Calculated properties

| compound | space group | theory | result |
|---|---|---|---|
| tetragonal Rh3VLa2As4 | P-4m2 | r²SCAN | DOS at E_F 0.39 per eV per atom |
| monoclinic silver pyrosilicate | P2/c | r²SCAN | C11 134 GPa; C12 69.2 GPa; C13 84.2 GPa; C22 102 GPa; C23 61.1 GPa; C33 112 GPa |
| monoclinic Ag5Pd2Sr4 | P2/m | r²SCAN | C44 23.2 GPa; C55 12.4 GPa; C66 22.2 GPa; C15 -10.6 GPa; C25 0.5 GPa; C35 -2.2 GPa |
| WFe3Al2 | P4/mmm | r²SCAN | mean Bader charge on tungsten atoms 0.15 e; mean Bader charge on iron atoms -1.03 e; mean Bader charge on aluminum atoms 1.47 e |